As incorporated on the Te sublattice (site 1 of 2) in Pt3Se4Te2 (P3m1) (1 out of 8) was studied in PBE+D3(BJ), where its substitution energy equals 0.10 eV. K2HgO2 (100) (I4/mmm) (thickness t = 5.8 Å) was studied in DFT-PBEsol, where its ionization energy equals 3.09 eV. A neutral C vacancy (4-fold site) in Ga4C3 (R-3m) (28-atom cell) was studied in HSE06@PBE (remark: doubtful: the step to a band edge, which was taken from another method's bands, may not hold here), where its calculated largest gap near EF equals 0.368 eV and its calculated gap between the highest occupied and lowest unoccupied levels equals 0.165 eV. Within r²SCAN+rVV10, PtAs (11-20) (P63/mmc) (thickness t = 3.9 Å) (remark: doubtful) is found to have a density of states within about 0.4 eV of the Fermi energy of 0.344 states/eV per atom.